L12 Co3Ti, biaxially strained by -2.4% in the (110) plane by MS-B86bl (remark: doubtful) → mean density of states in a window of roughly ±0.2 eV centred on E_F 0.823 states/eV per atom, average band velocity magnitude at E_F 2.828 10⁵ m/s, spin polarisation near the Fermi level -89.89 %, maximum local spin moment 1.292 Bohr magnetons, strain energy E_s 16.05 meV per atom, direction-averaged in-plane stress σ_ip (positive for tension) -9.575 GPa
InCuAgY in F-43m by DFT-LDA → mean density of states in a window of roughly ±0.2 eV centred on E_F 0.339 states/eV per atom, average band velocity magnitude at E_F 7.161 10⁵ m/s
AuV2C in R-3m by r2SCAN+SOC → mean density of states in a window of roughly ±0.2 eV centred on E_F 0.584 states/eV per atom, average band velocity magnitude at E_F 3.471 10⁵ m/s
AlCuBaSi2 in I-4m2 by r2SCAN+SOC → mean density of states in a window of roughly ±0.2 eV centred on E_F 0.204 states/eV per atom
Pt2Si in Fm-3m by r2SCAN meta-GGA → mean density of states in a window of roughly ±0.2 eV centred on E_F 0.545 states/eV per atom, average band velocity magnitude at E_F 5.309 10⁵ m/s
Mg3CuNi2 in P-3m1 by DFT-LDA → mean density of states in a window of roughly ±0.2 eV centred on E_F 0.453 states/eV per atom
NiPtIr2 in I-4m2, (001) biaxial strain, ε_∥ = +1.5%, ε_⊥ = 0 by AM05 → mean density of states in a window of roughly ±0.2 eV centred on E_F 1.214 states/eV per atom, average band velocity magnitude at E_F 3.285 10⁵ m/s, strain energy E_s 12.96 meV per atom, direction-averaged in-plane stress σ_ip (positive for tension) 10.19 GPa
Y3SbTe2 in Immm by vdW-DF-cx → mean density of states in a window of roughly ±0.2 eV centred on E_F 0.497 states/eV per atom
CdGa4 in C2/m by GGA-PBEsol → mean density of states in a window of roughly ±0.2 eV centred on E_F 0.347 states/eV per atom, ħω_p (directional average) 7.538 eV, mean ρ_0 × λ over crystal directions 10.38 10⁻¹⁶ Ω m²
SrZnPdGe2 in I-4m2, on the lattice of SrMgPdGe2 by r2SCAN meta-GGA → mean density of states in a window of roughly ±0.2 eV centred on E_F 0.361 states/eV per atom, ħω_p (directional average) 4.653 eV, unscreened plasma energy in the basal plane 4.638 eV, c-axis unscreened plasma energy 4.682 eV, mean ρ_0 × λ over crystal directions 16.78 10⁻¹⁶ Ω m², ρλ figure of merit for basal-plane transport 17.34 10⁻¹⁶ Ω m²
InHf3B in Pm-3m by optB88-vdW → mean density of states in a window of roughly ±0.2 eV centred on E_F 0.502 states/eV per atom
rutile OsO2 by HISS → mean density of states in a window of roughly ±0.2 eV centred on E_F 0.118 states/eV per atom
CdNaCs2F6 in Fm-3m, biaxially strained by +2.4% in the (001) plane by r2SCAN meta-GGA → mean density of states in a window of roughly ±0.2 eV centred on E_F 0.874 states/eV per atom, strain energy E_s 4.231 meV per atom, direction-averaged in-plane stress σ_ip (positive for tension) 1.519 GPa
Ga3AsSb2 in P3m1 by BLYP → mean density of states in a window of roughly ±0.2 eV centred on E_F 0.059 states/eV per atom
ZrNi5 in Cmmm, +1.6% uniaxial strain along [010] by DFT-LDA → mean density of states in a window of roughly ±0.2 eV centred on E_F 0.959 states/eV per atom, strain energy E_s 1.482 meV per atom, σ_uniaxial (tensile > 0) 2.174 GPa
ZrTaSeTe3 in P3m1, +1% biaxial strain in the (0001) plane by vdW-DF3-opt2 → mean density of states in a window of roughly ±0.2 eV centred on E_F 0.533 states/eV per atom, strain energy E_s 1.475 meV per atom, direction-averaged in-plane stress σ_ip (positive for tension) 1.000 GPa